First-principles data

Within r2SCAN meta-GGA, a GdCo2Si2(103) slab (space group I4/mmm, tetragonal) (terminated by Co over Si) is found to have a sphere-integrated magnetisation of the outermost gadolinium atoms of 7.10 Bohr magnetons.